Simulation summary

DFT (PBEsol) run on Na2Nb3S6 (R32), -1% uniaxial strain along [0001] finished: cell parameter a = 5.797 angstrom, cell parameter along the c axis = 42.74 angstrom, ρ = 4.141 g/cm3, nearest-neighbor distance averaged over all atoms = 2.524 angstrom, smallest first-neighbour distance of niobium = 2.460 angstrom, maximum first-shell bond length around niobium = 2.476 angstrom